| Crystal | System | Functional | Remark | Stable charge with the Fermi level at the VBM of 4H-SiC [e] | Stable charge with the Fermi level at the CBM of 4H-SiC [e] |
|---|---|---|---|---|---|
| interstitial C near the interface of SiO2 on the polar faces of 4H-SiC (model 3) | 1.5 Å into the 4H-SiC from interface 1, the Si face, (0001), of 4H-SiC against SiO2, bonded to 2 C + 1 Si at charge +2, bonded to 1 C + 3 Si at charge -2 | HISS | one site in one model; shallow levels aren't counted; the defect moves or rebonds away from this site; its depth differs with its charge | 2 | -2 |